DFT results

Crystal & Space group & Case & Functional & Remark & Result \\
\hline
CrMo$_{5}$N$_{8}$W$_{2}$ & Pm, no. 6 & -1% uniaxial deformation along [010] & MS2 & - & DOS within ~0.4 eV of E$_{F}$ 0.386 states/eV per atom \\
ordered HfSe$_{1.2}$Te$_{0.8}$ & P3m1, no. 156 & - & r2SCAN meta-GGA & - & DOS within ~0.4 eV of E$_{F}$ 0.153 states/eV per atom \\
CaIr$_{6}$Si$_{4}$Zr & P6/mmm, no. 191 & pressurized to 6 GPa & DFT (PBE) & - & DOS within ~0.4 eV of E$_{F}$ 0.344 states/eV per atom \\
ordered TiTa$_{0.5}$Nb$_{0.5}$Si$_{4}$ & Pm, no. 6 & - & BLYP & - & DOS within ~0.4 eV of E$_{F}$ 0.403 states/eV per atom \\
CoCuFe$_{2}$ & Pmmm, no. 47 & - & r2SCAN meta-GGA & - & DOS within ~0.4 eV of E$_{F}$ 0.739 states/eV per atom; spin polarization ratio near the Fermi energy -63.23 %; highest spin moment of any atom 2.796 μ_B \\
cubic CoSe$_{2}$ & - & -1% uniaxial deformation along [111] & DFT (PBE) & - & DOS within ~0.4 eV of E$_{F}$ 0.717 states/eV per atom; strain energy 0.761 meV per atom; applied uniaxial stress (σ > 0 for tension) -1.512 GPa \\
ordered In$_{0.5}$Al$_{0.5}$Sb & Cm, no. 8 & -1% uniaxial deformation along [010] & DFT-LDA & - & DOS within ~0.4 eV of E$_{F}$ 0.520 states/eV per atom \\
Cr$_{3}$MoO$_{12}$ & Pmm2, no. 25 & - & DFT-LDA & - & DOS within ~0.4 eV of E$_{F}$ 0.180 states/eV per atom \\
Ti2NbVO8 & Pmmm & -2% biaxial strain in the (100) plane & DFT (PBE) & - & DOS within ~0.4 eV of E$_{F}$ 0.422 states/eV per atom; spin polarization ratio near the Fermi energy 66.43 %; highest spin moment of any atom 1.291 μ_B \\
Co$_{3}$Fe$_{4}$Ni & P4/mmm, no. 123 & P4/mmm ordering, 33% unlike pairs & r2SCAN meta-GGA & - & DOS within ~0.4 eV of E$_{F}$ 0.664 states/eV per atom; spin polarization ratio near the Fermi energy -57.49 %; highest spin moment of any atom 3.050 μ_B \\
IrRu & P4/mmm, no. 123 & - & TPSS & - & DOS within ~0.4 eV of E$_{F}$ 0.892 states/eV per atom \\
MoO$_{9}$Re$_{2}$ & P4/mmm, no. 123 & (100) biaxial strain, ε$_{∥}$ = +2%, ε$_{⊥}$ = 0 & DFT (PBEsol) & doubtful & DOS within ~0.4 eV of E$_{F}$ 0.181 states/eV per atom; strain energy 20.30 meV per atom \\
MoNb$_{2}$Ru$_{9}$ & P4/mmm, no. 123 & (110)-plane biaxial strain: -4.5% & optB88-vdW & - & DOS within ~0.4 eV of E$_{F}$ 0.994 states/eV per atom \\
B$_{5}$GaN$_{5}$P & P3m1, no. 156 & (0001)-plane biaxial strain: +1.2% & GFN1-xTB (tight binding) & doubtful: it relaxed to a cell whose proportions differ from the given one's by over 8% & DOS within ~0.4 eV of E$_{F}$ 0.199 states/eV per atom; strain energy -0.204 meV per atom; mean in-plane stress (negative in compression) 2.560 GPa \\
CCrNTi & Cm, no. 8 & pressurized to 4.5 GPa & revPBE & - & DOS within ~0.4 eV of E$_{F}$ 0.339 states/eV per atom; highest spin moment of any atom 1.685 μ_B \\
Ge$_{2}$Pb$_{5}$Si$_{5}$ & Pmm2, no. 25 & - & MS2 & - & DOS within ~0.4 eV of E$_{F}$ 0.155 states/eV per atom \\